- K2CoO2 (P21/c): derived from the RPA on the spins' coupling (on r2SCAN+U's orbitals) absolute difference in energy between parallel spins and the best other order by the RPA 122 meV per magnetic atom
- Cr3P (I-4): PBEsol shear modulus 119 GPa, Young's modulus 309 GPa
- Bi2InSe4I (C2/m), (20-3) surface: r2SCAN+rVV10 surface energy 0.26 J/m²
- CaAg2Te2 (P-3m1): HSE06 calculated band gap 1.83 eV